Calculated properties

Task: estimate the rev-vdW-DF2 result for Sr2Sb2Te3 (R-3m, No. 166) (remark: without spin-orbit coupling).
Answer: calculated band gap 0.00 eV

Task: estimate the r2SCAN+rVV10 result for Ga2TiS4 (P-3m1) (remark: the magnetic order is undecided).
Answer: magnetic moment per atom 0.00 μB/atom

Task: estimate the BEEF-vdW result for Ta6ScGe (Cmcm, No. 63) (compare: mixture).
Answer: BEEF-vdW formation energy -0.182 eV per atom, BEEF-vdW ensemble spread in E_form 0.036 eV per atom, ensemble spread of the energy of decomposition into competing phases 26 meV per atom and ensemble fraction with E < E(competing-phase mixture) 11 %

Q: What does r2SCAN give for Pt5NiSb (P4/mmm, No. 123)?
A: The formation energy is -0.18 eV per atom.

Task: estimate the the RPA on the bulk modulus (on r2SCAN's orbitals) result for ZnNiP2 (P-3m1, No. 164).
Answer: random phase approximation (RPA) bulk modulus B 115 GPa

Q: What does PBEsol give for BeB2O4 (R-3, No. 148)?
A: The volume per atom is 7.1 A^3/atom.

Task: estimate the r2SCAN result for the (10-14) surface of LaCoSi2 (R-3m) (no spin).
Answer: work function Φ 3.86 eV

Task: estimate the r2SCAN+rVV10 result for NiMgGe3As4 (P21, No. 4).
Answer: formation energy 0.01 eV per atom

Q: What does PBEsol give for Fe3Sc2Si(10-10) surface (P63/mmc, No. 194)?
A: The work function Φ is 3.54 eV.

Task: estimate the a learned potential, harmonic, on a structure that the potential relaxed and DFT didn't result for CsClO4 (caesium perchlorate) (Cmcm, No. 63).
Answer: frequency of the softest zone-centre optic mode with a machine-learning interatomic potential (negative when imaginary) 5 cm⁻¹, highest Γ-point phonon frequency without LO-TO splitting (machine-learning potential) 1191 cm⁻¹, minimum phonon frequency over cell-doubling q-points with a machine-learned interatomic potential (negative values denote imaginary frequencies) -22 cm⁻¹, frequency of the most unstable phonon mode with a machine-learned interatomic potential (negative, or 0 if all modes are stable) -22 cm⁻¹ and MLIP maximum phonon frequency 1191 cm⁻¹

Task: estimate the r2SCAN+rVV10 result for WIr2O7 (P21, No. 4).
Answer: volumetric mass density 10.26 g/cm3, E_hull (compound itself excluded from the hull) 32 meV per atom, crystal binding energy relative to isolated atoms 5.85 eV per atom and Fermi-level density of states 0.31 per eV per atom

Task: estimate the r2SCAN result for GaZnMn6Nb6Si4(01-12) surface (P3, No. 143).
Answer: surface energy 2.37 J/m2